Computed values

Calculations on the gas-phase dissociative ionization e⁻ + acac → CH3CCHC(O)CH3 + O⁺ + 2 e⁻ (parent molecule: the neutral radical of the acetylacetonato ligand) with CCSD(T)//ωB97X-D3(BJ) (remark: not checked against measurements) yield a thermochemical threshold at 0 K of 18.88 eV.

With ωB97M-V//ωB97X-D3(BJ), we obtain for the F⁻ + SiCl3⁺ ion-pair channel of gas-phase SiFCl3 under electron impact (remark: not checked against measurements) a thermochemical threshold at 0 K of 11.05 eV.

With PBE0-D3(BJ)//ωB97X-D3(BJ), we obtain for the gas-phase ion-pair formation e⁻ + AlMe2(NEtMe) → AlMe2⁻ + NEtMe⁺ (rearranged) + e⁻ (remark: not checked against measurements) a thermochemical threshold at 0 K of 8.32 eV.

With B2GP-PLYP-D3(BJ)//ωB97X-D3(BJ), we obtain for the gas-phase dissociative ionization e⁻ + TeH(SiMe3) → TeH + SiMe3⁺ + 2 e⁻ (remark: not checked against measurements) a thermochemical threshold at 0 K of 9.09 eV.

Calculations on the electron-impact fragmentation of Mo(CO)(PF3) gas into the positive ion Mo(CO)⁺ and the negative ion PF3⁻ with CCSD(T)//ωB97X-D3(BJ) (remark: not checked against measurements; some of this molecule's thresholds have a large triples correction; a ground state's spin is unsure) yield a thermochemical threshold at 0 K of 8.32 eV.

Calculations on dissociative ionization of gaseous W(NO) to W + NO⁺ + 2 e⁻ by electron impact with CCSD(T)//ωB97X-D3(BJ) (remark: not checked against measurements; some of this molecule's thresholds have a large triples correction; a ground state's spin is unsure) yield a thermochemical threshold at 0 K of 12.12 eV.

Calculations on the formation of the NH2⁺/SnCl3⁻ ion pair in electron collisions with free SnCl3(NH2) molecules with B2GP-PLYP-D3(BJ)//ωB97X-D3(BJ) (remark: not checked against measurements) yield a thermochemical threshold at 0 K of 9.93 eV.

Calculations on dissociative electron attachment to gas-phase ZnFCl yielding ZnCl⁻ + F with CCSD(T)//ωB97X-D3(BJ) (remark: not checked against measurements) yield a thermochemical threshold at 0 K of 3.14 eV.

With ωB97M-V//ωB97X-D3(BJ), we obtain for the gas-phase dissociative ionization e⁻ + CH3 → CH2⁺ + H + 2 e⁻ (remark: not checked against measurements) a thermochemical threshold at 0 K of 14.99 eV.

With ωB97M-V//ωB97X-D3(BJ), we obtain for the gas-phase DI process e⁻ + Ga(SiH3)3 → 2e⁻ + Ga(SiH3)2⁺ + SiH3 (remark: not checked against measurements) a thermochemical threshold at 0 K of 9.00 eV.

With B2GP-PLYP-D3(BJ)//ωB97X-D3(BJ), we obtain for the PO2 + F⁻ channel of DEA to gaseous PO2F (remark: not checked against measurements) a thermochemical threshold at 0 K of 1.69 eV.

With B2GP-PLYP-D3(BJ)//ωB97X-D3(BJ), we obtain for the gas-phase dissociative electron attachment e⁻ + Hf(OMe)4(CO) → Hf(OMe)3(CO)⁻ + OCH3 (remark: not checked against measurements) a thermochemical threshold at 0 K of 3.92 eV.

With r²SCAN-D4//ωB97X-D3(BJ), we obtain for the gas-phase electron-impact dissociative ionization MoCl5(AsH3) + e⁻ → Cl⁺ + MoCl4(AsH3) + 2e⁻ (remark: not checked against measurements) a thermochemical threshold at 0 K of 15.03 eV.

With PBE0-D3(BJ)//ωB97X-D3(BJ), we obtain for the Rh(OH) + Cl⁻ channel of DEA to gaseous RhCl(OH) (remark: not checked against measurements) a thermochemical threshold at 0 K of 0.06 eV.

Calculations on the gas-phase dissociative ionization e⁻ + InCl2Br → InCl2 + Br⁺ + 2 e⁻ with ωB97M-V//ωB97X-D3(BJ) (remark: not checked against measurements) yield a thermochemical threshold at 0 K of 14.84 eV.

Calculations on the gas-phase dissociative ionization e⁻ + GeMe3Cl → GeMe3 + Cl⁺ + 2 e⁻ with PBE0-D3(BJ)//ωB97X-D3(BJ) (remark: not checked against measurements) yield a thermochemical threshold at 0 K of 17.42 eV.

With r²SCAN-D4//ωB97X-D3(BJ), we obtain for the gas-phase dissociative ionization e⁻ + nHexNH2 → CH3CH2CH2CH2CH2 + CH2NH2⁺ + 2 e⁻ (parent molecule: hexylamine) a thermochemical threshold at 0 K of 9.53 eV.

With B2GP-PLYP-D3(BJ)//ωB97X-D3(BJ), we obtain for the gas-phase dissociative ionization e⁻ + HiPr-amd → (CH3)2CHNC(CH3)NH + iPr⁺ + 2 e⁻ (parent molecule: N,N'-diisopropylacetamidine) (remark: this method's mean absolute error is over its lab check's limit) a thermochemical threshold at 0 K of 10.77 eV.

With r²SCAN-D4//ωB97X-D3(BJ), we obtain for the gas-phase dissociative electron attachment e⁻ + Ir(hfac)(CO) → Ir(CO)⁻ + hfac (hfac: hexafluoroacetylacetonato) (remark: not checked against measurements) a thermochemical threshold at 0 K of 2.62 eV.

With PBE0-D3(BJ)//ωB97X-D3(BJ), we obtain for the gas-phase ion-pair formation e⁻ + MoCp(OMe) → MoCp⁺ + OCH3⁻ + e⁻ (remark: not checked against measurements) a thermochemical threshold at 0 K of 9.15 eV.

Calculations on the gas-phase dissociative electron attachment e⁻ + InMe2(acac) → InMe(acac)⁻ + CH3 (acac: acetylacetonato) with ωB97M-V//ωB97X-D3(BJ) (remark: not checked against measurements) yield a thermochemical threshold at 0 K of 1.30 eV.

With r²SCAN-D4//ωB97X-D3(BJ), we obtain for the F⁻ + SbCl2⁺ ion-pair channel of gas-phase SbFCl2 under electron impact (remark: not checked against measurements) a thermochemical threshold at 0 K of 9.68 eV.

Calculations on the gas-phase dissociative electron attachment e⁻ + SiMe3(Me-amd) → SiMe2(Me-amd)⁻ (rearranged) + CH3 (Me-amd: N,N'-dimethylacetamidinato) with ωB97M-V//ωB97X-D3(BJ) (remark: not checked against measurements) yield a thermochemical threshold at 0 K of 2.78 eV.

Calculations on the gas-phase dissociative ionization e⁻ + SiF3(OEt) → SiF3⁺ + OEt + 2 e⁻ with PBE0-D3(BJ)//ωB97X-D3(BJ) (remark: not checked against measurements; a structure keeps a stray imaginary mode) yield a thermochemical threshold at 0 K of 14.32 eV.